DFT results

[r2SCAN+rVV10] HfSi4C3Ge2 (R3m): mean density of states in a window of roughly ±0.2 eV centred on EF = 0.234 states/eV per atom
[WC] Y4PTe3 (Pm-3m) (remark: doubtful): mean density of states in a window of roughly ±0.2 eV centred on EF = 0.452 states/eV per atom
[AM05] AgInGa2 (C2/m, No. 12): mean density of states in a window of roughly ±0.2 eV centred on EF = 0.335 states/eV per atom, ⟨vF⟩ = 12.74 10⁵ m/s
[vdW-DF-cx] BaPd2P2 (P4/mmm, No. 123), constrained to the BaPd2As2 lattice (remark: doubtful): mean density of states in a window of roughly ±0.2 eV centred on EF = 0.256 states/eV per atom
[WC] SiTi (I-4m2, No. 119), constrained to the SiSn lattice: mean density of states in a window of roughly ±0.2 eV centred on EF = 0.545 states/eV per atom, ⟨vF⟩ = 2.967 10⁵ m/s
[GGA-PBEsol] γ-Ni: mean density of states in a window of roughly ±0.2 eV centred on EF = 1.648 states/eV per atom, ⟨vF⟩ = 2.845 10⁵ m/s, DOS spin polarization near EF = -79.27 %, arithmetic mean of the Voigt and Reuss shear moduli = 105.9 GPa, polycrystalline Young's modulus (Hill) = 275.1 GPa, elastic modulus C11 = 313.4 GPa; vs measured: shear modulus = 76 GPa (fcc), Young's modulus = 199.5 GPa (293 K, unmagnetised, soft), C11 = 245 GPa (single crystal, 300 K)
[r²SCAN] Al3Ir (P63/mmc, No. 194): mean density of states in a window of roughly ±0.2 eV centred on EF = 0.269 states/eV per atom
[GGA-PBEsol] TaWS2Se2, 2D sheet, +1% in-plane biaxial strain: mean density of states in a window of roughly ±0.2 eV centred on EF = 0.463 states/eV per atom, elastic strain energy = 2.712 meV atom⁻¹, average in-plane stress σ2D (+ tensile, − compressive) = 1.506 N/m
[GGA-PBEsol] Eu2CuO4 (I4/mmm): mean density of states in a window of roughly ±0.2 eV centred on EF = 1.158 states/eV per atom, DOS spin polarization near EF = 92.32 %, largest local magnetic moment (spin contribution) = 6.018 μB
[DFT-LDA] B2 ScAl (Pm-3m): mean density of states in a window of roughly ±0.2 eV centred on EF = 0.393 states/eV per atom, ⟨vF⟩ = 4.373 10⁵ m/s
[GGA-PBEsol] La2ScTiO6 (P4/mmm), at 8 GPa: mean density of states in a window of roughly ±0.2 eV centred on EF = 0.383 states/eV per atom
[GGA-PBEsol] CdSn3S4 (P4mm, No. 99) (remark: doubtful): mean density of states in a window of roughly ±0.2 eV centred on EF = 0.116 states/eV per atom